The 12 Ga atoms in a-InGaZnO (In:Ga:Zn = 4:1:1) (no defects, quench #1) was studied in LAK on r2SCAN geometries (remark: such values missed their lab check; a learned potential made the glass), where its average absolute nuclear quadrupole coupling constant C_Q of ⁷¹Ga across all sites equals 17.6 MHz, its site-averaged magnitude of the ⁷¹Ga NMR quadrupolar coupling C_Q (6 sites with 4 O in the first coordination shell) equals 17.7 MHz and its site-averaged magnitude of the ⁷¹Ga NMR quadrupolar coupling C_Q (6 sites with 5 O in the first coordination shell) equals 17.5 MHz.
Within HSE06, Mo_S in free-standing monolayer Janus 2H-MoSSe (remark: such sites, shapes and spins missed their lab check) is found to have a total spin magnetisation (q = +1) of 1 Bohr magnetons, a total spin magnetisation (q = 0) of 2 Bohr magnetons and a total spin magnetisation (q = -1) of 3 Bohr magnetons.
the gas-phase dissociative ionization e⁻ + AlMe(NCO) → AlMe + NCO⁺ + 2 e⁻ was studied in CCSD(T)//ωB97X-D3(BJ) (remark: not checked against measurements), where its thermodynamic threshold (T = 0 K) equals 15.41 eV.
Within HSE06+D3(BJ), an O vacancy with added N near the interface of amorphous HfO2 on monolayer WSe2 (a-HfO2 side of interface 1, d = 2.0 Å) (remark: one site in one model; shallow levels aren't counted; includes a wider rearrangement of the stack) is found to have a lowest-energy charge state when the Fermi level lies at the monolayer WSe2 valence-band edge of 1 e and an energetically favored charge state for a Fermi energy at the bottom of the conduction band of single-layer WSe2 of -1 e.
Within r²SCAN, an O atom (bonded to 3 In and 1 Ga; 2.52 Å from the defect) at interstitial H (charge -1; as a hydroxyl; nearest metals In at 2.6 Å, Ga at 2.7 Å, In at 2.7 Å, In at 2.7 Å and In at 2.8 Å) in amorphous In-Ga-Zn oxide (In:Ga:Zn = 10:1:1) (remark: such values missed their lab check; a learned potential made the glass; it may ionize in a larger cell; metals trap two of the electrons, and in HSE06 such forms are almost never as stable as charge +1) is found to have an electric quadrupole coupling constant C_Q of the O-17 nucleus of 2.32 MHz and an EFG asymmetry parameter η of 0.64.
Within harmonic transition-state theory on rev-vdW-DF2, *CH2CH(CH2)O → *CH2CHCH2 + *O over Rh(211) (remark: this method missed its lab check on barriers) is found to have a log10 of the forward rate constant in s⁻¹ at 200 °C of 10.0, a log10 of the forward rate constant in s⁻¹ at 300 °C of 10.6, a log10 of the forward rate constant in s⁻¹ at 400 °C of 11.0 and a log10 k_b (s⁻¹ per site, unit coverages) at 300 °C of -3.3.
*CH3CH2CH → *CH3CH2C + *H over Ir(211) was studied in rev-vdW-DF2 (remark: this method missed its lab check), where its E_TS − E_IS, with the adsorbed reactant as initial state equals 0.31 eV.
Within r²SCAN, the point defect S(C) in 4H-SiC (4H polytype, C(h) site, q = 0) is found to have an off-center displacement of S of 0.08 angstrom.